DFT results

[PBEsol on HSE06 geometries] wurtzite AlN in P63mc, substitutional Li on the Al site paired with a H interstitial defect (Li(Al)–H(i)), charge 0, spin 1/2, about Cs symmetry, nucleus: Al with 4 N at 1.87 to 1.93 Å and 1 Li at 2.62 Å, 1.93 Å from the atom with the most spin (remark: the isotropic part lacks core polarization): a_iso(²⁷Al) = -16.9 MHz, axial part b of the aluminum-27 hyperfine interaction (A∥ = A_iso + 2b) = 0.97 MHz
[DD-PBE0 on HSE06 geometries] theta-Al2O3, substitutional Hf on the Al site paired with an Al vacancy (Hf(Al)–V(Al)), charge 0, spin 1, on the Al site with 4 O at a mean 1.77 Å and the Al site with 4 O at a mean 1.77 Å, about Cs symmetry, nucleus: Al with 4 O at 1.75 to 1.79 Å, 3.17 Å from the atom with the most spin, mean of 2 alike (remark: the ground state is unsure; the isotropic part lacks core polarization): a_iso(²⁷Al) = -1.56 MHz, axial part b of the aluminum-27 hyperfine interaction (A∥ = A_iso + 2b) = 0.25 MHz